According to r²SCAN+rVV10, the reaction [C4H7O2]* + Hf(NMe2)4 → NMe2* + [C4H7O2]Hf(NMe2)3 (Hf(NMe2)4 = tetrakis(dimethylamido)hafnium) at a full inhibitor layer of butanoic acid (bound by nPrCOOH + NH2* → C4H7O2* + NH3; 4.3 per nm²), less one molecule per cell, on non-crystalline Si3N4 with 4.3 surface NH2 and 4.3 surface NH per square nanometer (in-plane cell area 1.16 nm²) (remark: one patch of a glass that a learned potential made; the slab has a lower form) has a Bader charge on the reacting Si atom in the transition state of 3.14 e, a Bader charge on the reacting O atom in the transition state of -1.39 e, a Bader charge on the reacting Hf atom in the transition state of 2.46 e and a Bader charge on the reacting N atom in the transition state of -1.20 e.